DFT results

Formula, Space group, System, Functional, B–Ga distance (3rd to 4th nearest Ga atoms) [Å], B–Ga stretching force constant for the 3rd to 4th nearest Ga atoms [eV/Å²]
zinc-blende GaAs, F-43m, "interstitial B, charge -1", r²SCAN, 3.23, 0.4